Task: estimate the ωB97X-D3(BJ) result for gaseous Mo(CH2CHCH2)I(CO)2.
Answer: μ 4.20 D

Task: estimate the PBE0-D3(BJ) result for gaseous La(OAc)3.
Answer: μ 0.14 D, ε$_{HOMO}$ -8.21 eV, calculated energy difference between the LUMO and the HOMO 7.76 eV, E$_{ZPVE}$ 399.6 kJ/mol, standard-state entropy at 298 K 576 J/(mol K) and harmonic vibrational frequency of the most intense IR band 1508 cm^-1